Simulation summary

Pb2SSe (space group Cm, no. 8), neutral H_i, 36-atom cell, from the pure elements by r2SCAN => E_f 1.27 eV
NbSnS2Se2 (space group P-3m1, no. 164), neutral S_i, 24-atom cell, from the pure elements by rVV10 => E_f 1.11 eV
La2Pd4GeAs3 (space group P-4m2, no. 115), neutral As_i, 30-atom cell, from the pure elements by r2SCAN => E_f 2.42 eV
GaB3N2P2 (space group Cm, no. 8), neutral B_Ga (3-fold site), 32-atom cell, from the pure elements by LDA (remark: doubtful: it includes the strain energy of another functional's geometry) => E_f -0.20 eV
InGaSTe (space group Pm, no. 6), neutral v_S (next to 1 Ga and 2 In), 32-atom cell, from the pure elements by r2SCAN (remark: doubtful: it includes the strain energy of another functional's geometry) => E_f 2.52 eV
Sc3Sb2S (space group P-3m1, no. 164), neutral v_Sb, 24-atom cell, from the pure elements by r2SCAN => E_f 3.08 eV
BaMnWO6 (space group P312, no. 149), neutral He_i, 27-atom cell, from the pure elements by WC (remark: doubtful: it includes the strain energy of another functional's geometry) => E_f 0.42 eV
VNCl4 (space group P-1, no. 2), neutral Cl_N, 36-atom cell, from the pure elements by r2SCAN+D3(BJ) => E_f -1.09 eV
CdZnGeO4 (space group Cmcm), neutral O vacancy (4-fold site), 28-atom cell, from the pure elements by r2SCAN+D3(BJ) => E_f 3.93 eV
CsRb2YI6 (space group R3, no. 146), neutral Cs_Rb (site 2 of 2), 30-atom cell, from the pure elements by PBEsol => E_f -0.17 eV
Zr2Ti5NiSi8 (space group Pm), neutral Ti-on-Si antisite (site 8 of 8), 32-atom cell, from the pure elements by r2SCAN => E_f 2.62 eV
Ta5Nb2MoC8 (space group C2/m, no. 12), neutral Nb_Ta (site 2 of 4), 32-atom cell, from the pure elements by PBEsol => E_f 0.09 eV